First-principles data

PdSbTe (space group P213) by DFT-r2SCAN => net moment 0.0 μB/atom
Sr$_{16}$MgCo$_7$Nb$_8$O$_{48}$ (space group R$\bar{3}$) by r2SCAN+U (remark: the magnetic order is undecided) => net moment 0.0 μB/atom